{"compound": "CrF3(01-12) (5-fold-coordinated site)", "system": "reaction CrCl2* + F* + SiCl4(g) → CrCl3* + SiFCl3(g) at a top Cr atom (originally bonded to 5 F), 1.27 nm² cell", "method": "RPBE//r2SCAN+rVV10", "remark": "not checked against measurements; a state may be metastable", "ΔE_uptake of the ligand [eV]": 0.56}
{"compound": "rutile O2Sn", "system": "Mo_Sn defect, charge +1, spin 1/2, about D2h symmetry, nucleus: O with 3 Sn at 2.05 to 2.08 Å, 3.8 Å from the atom with the most spin, mean of 4 alike", "method": "DFT-HSE06", "¹⁷O A-tensor eigenvalue of smallest magnitude [MHz]": -5.11, "intermediate-magnitude principal value of the ¹⁷O hyperfine tensor [MHz]": -5.34, "¹⁷O principal hyperfine coupling constant (largest in magnitude) [MHz]": -8.52, "core spin-polarisation contribution to A_iso(¹⁷O) [MHz]": 0.74}
{"compound": "cubic AsGa", "system": "H_i–Si_Ga complex, in its lowest form at each charge", "method": "DD-r2SCAN", "relaxation volume ΔV_rel of the 0 charge state [Å3]": -0.7, "slope of the defect formation energy versus biaxial strain in the (001) plane (tensile positive) for charge state 0 [meV/%]": 4, "minimum ∂E_form/∂ε over orientations, uniaxial tension along [110] with lateral relaxation, charge state 0 [meV/%]": -2, "strain sensitivity of the defect formation energy under [110] uniaxial tensile stress, signed maximum over orientations (q = 0) [meV/%]": 6}
{"compound": "Re", "space_group": "P63/mmc", "system": "freestanding 2.9 nm (0001) film, 13 atomic layers, 300 K, current along [11-20]", "method": "PBEsol on rescaled r2SCAN geometries", "remark": "not checked against measurements; a lower magnetic state may have been missed", "ballistic Landauer conductance per width [G₀/nm]": 42.3, "ballistic conductance per unit cross-sectional area [×10¹⁵ S/m²]": 1.13, "ratio of ballistic conductance per cross-sectional area to that of the bulk": 0.982, "fraction of bulk conductivity at the same constant scattering time": 0.959}
{"compound": "amorphous InZnO_x (In/Zn = 2/1)", "system": "O atom (bonded to 2 In and 2 Zn; 3.60 Å from the defect) at an O vacancy holding one H (charge +1; as H on metal; the missing O was bonded to 3 In and 1 Zn; nearest metals In at 2.3 Å, In at 2.4 Å, In at 2.4 Å, Zn at 2.7 Å and In at 2.9 Å)", "method": "HSE06 on r2SCAN geometries", "remark": "such values missed their lab check; a learned potential made the glass; the structure isn't a minimum in HSE06; includes a lasting rearrangement of the glass; the sign means little, as η is near 1", "¹⁷O QCC (C_Q) [MHz]": -3.25}
{"compound": "WSi2 (C11b), (114)[1-10] symmetric tilt GB, Mg on W site", "system": "substituting for W 2.5 Å from the boundary plane, one solute atom per 0.82 nm²", "method": "DFT-r2SCAN", "remark": "not checked against measurements", "solute binding energy relative to a substitutional site in bulk WSi2, negative if bound [eV]": -0.97}
{"compound": "Al", "space_group": "Fm-3m", "system": "Y_Al defect", "method": "DFT-r2SCAN", "local magnetic moment on Y [Bohr magnetons]": 0, "V_rel [Å3]": 18.2, "d_min(Y-Al) [Å]": 2.93}
{"compound": "sapphire (Al2O3)", "system": "Cu_Al defect, neutral, 2 unpaired electrons", "method": "PBEsol (partly with r2SCAN force constants) + T-matrix", "remark": "not checked against measurements; leaves out scattering by the defect's spin or reorientation", "frequency of the lowest phonon-scattering resonance, sharp or broad, determined from scattering phase shifts [THz]": 8.7}